Calculated properties

PBE gives CuNi6Co in P4/mmm (+1.6% strain along [001], no Poisson relaxation) a net magnetic moment μ of 0.65 μ_B/atom. PBE gives FeCrO3 in R3c a cell volume per atom of 9.9 Å3/atom.